## wz-ZnO with a cation-site Mg concentration of 41.7%, σ = 0, single SQS configuration, Zn28Mg20O48
r²SCAN+rVV10 results
effective coordination number of Zn: 4.0
mean bond length of Zn: 1.972 Å
effective coordination number of Mg: 4.0
mean bond length of Mg: 1.961 Å
effective coordination number of O: 4.0
mean bond length of O: 1.968 Å

## monoclinic ZrO2 (No. 14), Al_Zr, most stable geometry for each charge state
DD-r²SCAN results
remark: not checked against measurements
relaxation volume (charge -1, Fermi level at the valence band top): -3.5 Å³
relaxation volume (charge -1, Fermi level at the conduction band bottom): -3.9 Å³
slope of the formation energy with tensile biaxial strain in the (001) plane (charge -1, Fermi level at the valence band top): 157 meV/%
slope of the formation energy with tensile strain under uniaxial stress along [100] (charge -1, Fermi level at the valence band top): -14 meV/%

## a-HfO2 with a surface OH coverage of 6.7 per nm², reaction [C2H5S]* + HfCp(NMe2)3 → NMe2* + [C2H5S]Hf(C5H5)(NMe2)2 (HfCp(NMe2)3 = (cyclopentadienyl)tris(dimethylamido)hafnium) at a full inhibitor layer of ethanethiol (bound by EtSH + OH* → C2H5S* + H2O; 3.3 per nm²), A = 1.19 nm² per cell
ωB97M-V//r²SCAN+rVV10 results
remark: not checked against measurements; one patch of a glass that a learned potential made
reaction energy (from the separated reactants to the adsorbed products): -0.75 eV

## hydrogen interstitial near the interface between monoclinic HfO2(001) and amorphous SiO2, z = 0.9 Å into a-SiO2 (z = 0 at interface 1), nearest bonded atoms 1 O at q = +1 and 1 Si at q = -1
HISS results
remark: one site in one model; the same calculation in HSE06 missed its lab check
transition level above valence band of monoclinic HfO2 (+1/-1): 5.02 eV

## freestanding Hf0.5Zr0.5O2 membrane with (-101) faces and 8 cation layers, derived from the monoclinic P21/c polymorph, alternating Hf and Zr planes, +3% biaxial strain, clean surfaces
LDA on r²SCAN+rVV10 geometries results
remark: not checked against measurements
surface energy (mean of both faces, relative to the equally strained crystal): 1.39 J/m2
energy relative to the bulk monoclinic (P21/c) phase without strain: 518.3 meV per cation
energy of the equally strained crystal that it was cut from relative to the bulk monoclinic (P21/c) phase without strain: 115.1 meV per cation
magnitude of the difference between its faces' vacuum levels: 0.00 eV

## the gas-phase insertion Al(CH3)2Cl + SiCl2 → Al(SiCl3)(CH3)2
CCSD(T)//ωB97X-D3(BJ) results
reaction enthalpy at 298 K: -71.4 kJ/mol

## Mo-terminated A15 Mo3Si(100) with a flat, clean surface, primitive 2D unit cell of the surface
r2SCAN meta-GGA results
remark: not checked against measurements
fraction of electrons reflected into another band: 0.29

## bare InN(10-10), reaction Mg(C5H5)2(g) → MgC5H5* + C5H5* (dissociative adsorption; MgC5H5 goes to the N atom and C5H5 to the In atom) at two bonded surface atoms (bare In and bare N), A = 1.61 nm² per surface cell
HSE06-D3(BJ)//r²SCAN+rVV10 results
remark: r2SCAN+rVV10 missed its lab check on barriers; a higher saddle may lie on the way; the saddle covers only a later part of the step; the saddle may be that of another motion
activation barrier (from an intermediate): 0.90 eV
transition-state energy (relative to the separated reactants): -2.80 eV
reverse barrier (from an intermediate): 0.12 eV

## a-In2O3, O atom (bonded to 4 In; 3.92 Å from the defect) at interstitial H (charge +1; as a hydroxyl; nearest metals In at 2.4 Å, In at 2.4 Å, In at 2.8 Å, In at 2.9 Å and In at 3.3 Å)
HSE06 on r²SCAN geometries results
remark: such values missed their lab check; a learned potential made the glass
quadrupole coupling C_Q of ¹⁷O: -2.39 MHz

## [SbOF2(OH)3]2- in aqueous media, octahedral, S = 0
ωB97M-V/SMD//B3LYP-D4 with no outer waters results
intrinsic atomic orbital charge on Sb: 2.39 e
mean intrinsic atomic orbital charge per F ligand: -0.70 e
mean intrinsic atomic orbital charge per hydroxide ligand: -0.58 e
intrinsic atomic orbital charge on the oxo ligand: -1.25 e
intrinsic atomic orbital charge on the most positive H: 0.391 e

## gaseous InEt2(hmds), name: (bis(trimethylsilyl)amido)diethylindium (INCA-1)
binary-encounter-Bethe (BEB) theory on Hartree-Fock orbitals with an ωB97M-V threshold results
remark: not checked against measurements
total electron-impact ionization cross section at 50 eV: 38.0 Å²
total electron-impact ionization cross section at 70 eV: 40.3 Å²
total electron-impact ionization cross section at 100 eV: 39.1 Å²
total electron-impact ionization cross section at 200 eV: 30.9 Å²
total electron-impact ionization cross section at 500 eV: 18.1 Å²
total electron-impact ionization cross section at 1000 eV: 11.0 Å²

## the gas-phase reaction ZnCl(OEt) → ZnCl + OEt
ωB97M(2)//PBE0-D3(BJ) results
remark: not checked against measurements
bond dissociation enthalpy at 298 K: 349.3 kJ/mol

## surface step NH3* + I* → NH2* + HI* on the Co/Si-terminated (100) face of CoSi
r²SCAN+rVV10//rev-vdW-DF2 results
remark: not checked against measurements; the energy of spin polarization is rev-vdW-DF2's; the slab's lower magnetic state isn't used
reaction energy (each species adsorbed separately): 1.17 eV

## amorphous In-Ga-Zn oxide (In:Ga:Zn = 1:1:4), metal with a share of the trapped electrons at an O vacancy (charge 0)
LAK ΔSCF on r²SCAN geometries results
remark: not checked against measurements; a learned potential made the glass
core-level Zn 2p binding-energy shift (relative to its element's mean in the defect-free film, mean over 13 sites where that is Zn): 0.14 eV
core-level Zn 2p binding-energy shift (relative to its element's mean in the defect-free film, lowest of 13 sites where that is Zn): -0.16 eV
core-level Zn 2p binding-energy shift (relative to its element's mean in the defect-free film, highest of 13 sites where that is Zn): 0.80 eV
scatter (1σ) of the core-level Zn 2p binding-energy shift (over 13 sites where that is Zn): 0.30 eV

## bare AlN(10-10), surface Al atom (bonded to 3 N, and to Cl of the adsorbate; 0.1 Å below the adsorbate-free surface's top heavy atom) beside reacted SiH2Cl2 (split into ClH2Si (on Al and N) and Cl (on Al)), coverage 1.08 per nm²
r²SCAN ΔSCF on r²SCAN+rVV10 geometries results
remark: its lab check passed, but had no case like this; other products may be lower
core-level Al 2p3/2 binding-energy shift (relative to the substrate's own line): 0.47 eV
initial-state part of the Al 2p3/2 shift (relative to the substrate's own line): 0.32 eV
final-state (screening) part of the Al 2p3/2 shift (relative to the substrate's own line): 0.15 eV

## single Ag atom on freestanding 1T-ZrS2 monolayer with two S vacancies at nearest sites on opposite faces
RPBE on r²SCAN+rVV10 geometries results
remark: the same calculation in r2SCAN+rVV10 missed its lab check; the empty opening is metastable
binding energy (at its deepest site, against the free atom, positive if bound): 2.00 eV
energy relative to the free atom (at the transition state for passing through): -0.45 eV
energy relative to an adatom on the pristine sheet (at its deepest site): -1.13 eV
energy relative to an adatom on the pristine sheet (at the transition state for passing through): 0.43 eV